We ran r2SCAN-L on NiSnBi (space group No. 166) and found that its density of states N(E) averaged over approximately E_F ± 0.2 eV is 0.350 states/eV per atom.
We ran LDA on Mg₃S₂Te (space group No. 186) (remark: doubtful: it includes the strain energy of another functional's geometry) and found that its enthalpy of formation is -1.24 eV atom⁻¹.
When Nb₂Ti₂BiSb (space group No. 107) is calculated with GGA-PBEsol (remark: without LO-TO splitting), the ω_max(Γ) is 283 cm-1.
When Al4CO4 (space group Cmc21) (+1.5% uniaxial strain along [001]) is calculated with LDA (remark: doubtful), the harmonic mean of the directional hole effective masses is 5.510 mₑ.